| formula | space group | system | functional | remark | result |
|---|---|---|---|---|---|
| hafnium silicate | I41/amd | N(O)-B(Si) pair, charge +3, spin 1/2, about C1 symmetry, nucleus: Hf with 8 O at 2.06 to 2.59 Å, 3.37 Å from the atom with the most spin | r2SCAN on HSE06 geometries | - | net spin on the atom (in its Voronoi cell) 0.015 electrons |
| fluorinated monoclinic HfO2(-111), with 18.3 F per nm² | - | ligand transfer F* + SiBr4 → Br* + SiFBr3, which hands Br to a top Hf atom (originally bonded to 5 F and 3 O), 1.31 nm² cell | r2SCAN+rVV10 | the starting site has a lower form; the surface is metastable, as it has a lower form | Br-Hf distance at the transition state (a bond that the reaction forms) 2.81 Å; Si-F distance at the transition state (a bond that the reaction forms) 1.83 Å; Si-Br distance at the transition state (a bond that the reaction breaks) 2.55 Å; F-Hf distance at the transition state (a bond that the reaction breaks, shorter of two) 2.13 Å; F-Hf distance at the transition state (a bond that the reaction breaks, longer of two) 3.47 Å; lower bound on the transition state's imaginary frequency 26 cm-1 |